{"formula": "monoclinic ZnP2", "xc": "r²SCAN", "hole Fröhlich coupling constant": 0.21, "electron polaron coupling constant α": 0.16}
{"formula": "Rb2LiAlBi2", "sg": "Ibam", "xc": "r2SCAN+rVV10", "distance to the convex hull [meV per atom]": 0.0, "crystal binding energy relative to isolated atoms [eV per atom]": 2.55, "density [g/cm3]": 5.14, "formation energy with SOC [eV per atom]": -0.505}
{"formula": "Ba3Mo2O8", "sg": "C2", "xc": "r2SCAN+U", "Ba-projected ⟨ω_ph⟩ [cm^-1]": 93, "Mo-projected ⟨ω_ph⟩ [cm^-1]": 247, "O-projected ⟨ω_ph⟩ [cm^-1]": 368}
{"formula": "KP", "sg": "P212121", "case": "negative charge carriers (e⁻)", "xc": "HSE06 + spin-orbit coupling", "peak τ-scaled power factor σS²/τ at 300 K [×10¹⁰ W/(m K² s)]": 5.3, "peak τ-scaled power factor σS²/τ at 600 K [×10¹⁰ W/(m K² s)]": 15, "peak τ-scaled power factor σS²/τ at 900 K [×10¹⁰ W/(m K² s)]": 25}
{"formula": "Al5C3N", "sg": "P63mc", "case": "calculated at 600 K", "xc": "r²SCAN", "lattice thermal conductivity [W/m-K]": 11, "monoisotopic lattice thermal conductivity [W/m-K]": 12, "κ_lat (grain size 100 nm) [W/m-K]": 9.0, "thermal diffusivity of the lattice [mm²/s]": 3.6, "isochoric volumetric heat capacity [MJ/(m³ K)]": 3.23, "heat-capacity-weighted relative anharmonic linewidth (% of phonon frequency)": 2.1}
{"formula": "PbTe2", "sg": "Pa-3", "case": "hole carriers", "xc": "r2SCAN + spin-orbit coupling", "remark": "The undoped crystal's own electrons and holes change the coefficient by 10 μV/K or more up to 10¹⁹ per cm³ at 300 K, up to 10¹⁹ at 600 K and up to 10²⁰ at 900 K, and the second set's often at heavier doping and lower temperature too. Those values hang on the gap, and on giving electrons and holes the same relaxation time. r2SCAN can close a real gap. HSE06 gives these bands no gap", "S (300 K, doping 1e+18 cm⁻³) [uV/K]": 16, "S (300 K, doping 1e+19 cm⁻³) [uV/K]": 105, "S (300 K, doping 1e+20 cm⁻³) [uV/K]": 45}
{"formula": "SrMg2P2", "sg": "P-3m1", "xc": "r2SCAN + spin-orbit coupling", "a-axis electrical conductivity per relaxation time σ/τ of the undoped material at 900 K [×10¹⁸ per Ω m s]": 0.00028, "undoped electrical conductivity over relaxation time along the c axis at 900 K [×10¹⁸ per Ω m s]": 0.00011}
{"formula": "Ba2PdZrO6", "sg": "Fm-3m", "xc": "r²SCAN", "highest phonon frequency ω_max [cm^-1]": 758, "mean phonon frequency [cm^-1]": 307, "Debye temp. (from avg. phonon frequency) [K]": 590, "maximum phonon gap width Δω_max [cm^-1]": 102, "phonon zero-point energy E_ZP [meV per atom]": 57.2, "gravimetric heat capacity at constant volume (298 K) [J g⁻¹ K⁻¹]": 0.357}